Simulation summary

- YAuBi2 [C2/m, no. 12], neutral bismuth vacancy defect (Vac(Bi)) (12-fold site), 32 atoms/cell: r2SCAN meta-GGA average DOS within approximately ±0.4 eV of the Fermi level 0.365 states/eV per atom
- Ba2CN2BrCl [P1, no. 1]: r2SCAN meta-GGA (remark: doubtful) directional harmonic mean hole mass ⟨1/m_h*⟩⁻¹ 7.038 m_0
- SnZr2MoS8 [C2/m, no. 12], neutral tin-on-sulfur antisite defect (Sn(S)) (next to 1 Sn and 2 Zr), 24-atom host supercell, chemical potentials taken from the elemental phases: DFT-LDA (remark: doubtful: it includes the strain energy of another functional's geometry) energy of formation 1.00 eV
- LaAuZn2Ge [I4mm], Ni substituting for Au, 1 in 5: DFT (PBEsol) average DOS within approximately ±0.4 eV of the Fermi level 0.413 states/eV per atom
- YClBr2 [C2/m], Se substituting for Br, 1 in 16: HSE06+D3(BJ) calculated largest gap near E_F 2.397 eV, calculated HOMO-LUMO gap 2.064 eV, total spin moment m_s of the cell 1 Bohr magnetons, largest on-site spin moment 0.702 Bohr magnetons
- TiPtS3Se [P3m1, no. 156], antimony replacing sulfur (Sb(S)) (site 3 of 3), sublattice concentration 1/12: HSE06+D3(BJ) calculated HOMO-LUMO gap 0.000 eV
- BaCrS2 [P4/nmm, no. 129], cesium replacing barium (Cs(Ba)), sublattice concentration 1/8: r2SCAN meta-GGA lattice parameter a 4.619 Å, unit-cell parameter c 9.203 Å, average distance from the dopant site to its 14 nearest neighbors 3.640 Å, relative change in volume per atom 1.133 %
- ScInS3 [Cmc21, no. 36], 2D slab, 2-layer stack: HISS ionization potential 7.55 eV
- TaNbGe [Pnma, no. 62]: rev-vdW-DF2 average DOS within approximately ±0.4 eV of the Fermi level 0.403 states/eV per atom
- Mg3Au4Zn [P4/mmm, no. 123], (110) surface plane, 11.5 Å thick layer: r2SCAN+SOC WF 4.31 eV
- Ti8Sn [I4/mmm, no. 139], neutral carbon interstitial (C(i)), 27 atoms/cell: HSE06 hybrid DFT average DOS within approximately ±0.4 eV of the Fermi level 0.704 states/eV per atom
- Re3SnS4Te4 [R3m, no. 160], neutral tin-on-tellurium antisite defect (Sn(Te)) (next to 2 Re and 1 Sn), 24-atom host supercell, chemical potentials taken from the elemental phases: PET-OMat-S (machine-learned potential) energy of formation 0.76 eV